First-principles data

Task: estimate the r2SCAN + spin-orbit coupling result for electrons in InS (P63/mmc).
Answer: absolute Seebeck coefficient S(T = 900 K) at doping level N = 1e+18 cm⁻³ -435 uV/K, absolute Seebeck coefficient S(T = 900 K) at doping level N = 1e+19 cm⁻³ -246 uV/K and absolute Seebeck coefficient S(T = 900 K) at doping level N = 1e+20 cm⁻³ -117 uV/K

Task: estimate the HSE06 + spin-orbit coupling result for electrons in Ba3Hf2S7 (I4/mmm).
Answer: absolute Seebeck coefficient S(T = 900 K) at doping level N = 1e+18 cm⁻³ -548 uV/K, absolute Seebeck coefficient S(T = 900 K) at doping level N = 1e+19 cm⁻³ -350 uV/K and absolute Seebeck coefficient S(T = 900 K) at doping level N = 1e+20 cm⁻³ -163 uV/K

Q: What does r2SCAN + spin-orbit coupling give for holes in LuAsSe (No. 62) (remark: The undoped crystal's own electrons and holes change the coefficient by 10 μV/K or more up to 10¹⁹ per cm³ at 300 K, up to 10²⁰ at 600 K and up to 10²⁰ at 900 K, and the second set's often at heavier doping and lower temperature too. Those values, of which some even have their sign reversed, hang on the gap, and on giving electrons and holes the same relaxation time. r2SCAN usually makes a gap too narrow)?
A: The absolute Seebeck coefficient S(T = 900 K) at doping level N = 1e+18 cm⁻³ is -107 uV/K, the absolute Seebeck coefficient S(T = 900 K) at doping level N = 1e+19 cm⁻³ is -99 uV/K, the absolute Seebeck coefficient S(T = 900 K) at doping level N = 1e+20 cm⁻³ is -9 uV/K and the absolute Seebeck coefficient S(T = 900 K) at doping level N = 1e+21 cm⁻³ is 109 uV/K.

Q: What does r2SCAN + spin-orbit coupling give for electron transport in C12H6Li2O4 (No. 14)?
A: The absolute Seebeck coefficient S(T = 900 K) at doping level N = 1e+18 cm⁻³ is -771 uV/K, the absolute Seebeck coefficient S(T = 900 K) at doping level N = 1e+19 cm⁻³ is -573 uV/K, the absolute Seebeck coefficient S(T = 900 K) at doping level N = 1e+20 cm⁻³ is -374 uV/K and the absolute Seebeck coefficient S(T = 900 K) at doping level N = 1e+21 cm⁻³ is -171 uV/K.